Computed values

Crystal & Space group & Functional & Compression modulus [GPa] \\
\hline
tetragonal CaScCu$_2$ & P4/mmm & r2SCAN meta-GGA & 59 \\